Computed values

Q: What does r²SCAN+D4 give for ThNBr in P4/nmm?
A: The crystal density is 8.41 g/cm³ and the decomposition energy (negative if stable) is -335 meV/atom.

Q: What does r²SCAN+rVV10 give for orthorhombic NbCu3Te2S2 in #35?
A: The cell volume per atom is 22.9 Å³ per atom.

Task: estimate the DFT (r2SCAN) result for rhombohedral PtBa4O6 in #167.
Answer: ΔEf -2.37 eV atom⁻¹

Q: What does DFT-PBE give for orthorhombic NiLu2Si in #38?
A: The crystal density is 9.12 g/cm³, the decomposition energy (negative if stable) is 26 meV/atom, the cohesive energy Ec is 5.07 eV atom⁻¹ and the Fermi-level density of states is 0.82 per eV per atom.

Q: What does r²SCAN+U ΔSCF, scaled to measurement give for monoclinic KBF4 in #11?
A: The estimated position of the lowest-energy 4f–5d absorption of divalent europium is 3.91 eV.

Task: estimate the r²SCAN+rVV10 result for a (001) slab of monoclinic Nb2WO12Se2 in #5.
Answer: IE (semilocal DFT) 6.76 eV and semilocal EA 3.14 eV

Task: estimate the r²SCAN+rVV10 result for KAc3P2Te2 in R-3m.
Answer: ΔEf -1.72 eV atom⁻¹

Task: estimate the DFT (r2SCAN) result for cubic TiZrC in #216.
Answer: magnetic moment 0.00 μB per atom

Task: estimate the DFT code (PBEsol) result for MoS2: monolayer MoS2 with 1 Mo, 1 O and 2 H added, structure ce7482.
Answer: energy relative to the initial configuration -2.02 eV

Q: What does DFT (r2SCAN) give for AlFe2B2 MAB phase?
A: The ΔEf is -0.31 eV atom⁻¹.

Q: What does hybrid DFT (HSE06) give for Be7Te5Se2 in C2?
A: The ΔEf is -0.60 eV atom⁻¹.

Q: What does DFT (r2SCAN) give for interstitial hydrogen (H(i)) in rhombohedral Ni3Sr in #166?
A: The H binding energy (one added atom) is 0.56 eV, the ΔV on adding one H atom is 3.4 Å³ and the total magnetic moment of the cell with one extra H atom relative to the pristine cell is -0.32 μB.

Task: estimate the DFT (r2SCAN) result for a neutral Se vacancy in CuScSe2 in P3m1.
Answer: change in net spin moment caused by a single vacancy 0.00 μB

Task: estimate the DFT-PBE result for the (101) surface of BaAuSn in Pnma.
Answer: work function Φ 2.31 eV

Task: estimate the DFT (r2SCAN) result for monoclinic Nb2Cs2B2O9 in #8.
Answer: cell volume per atom 16.1 Å³ per atom

Task: estimate the PySCF (PBE0-D3 in an embedded cluster) result for the CO–NaF(001) adsorbate–substrate system.
Answer: Eb 0.102 eV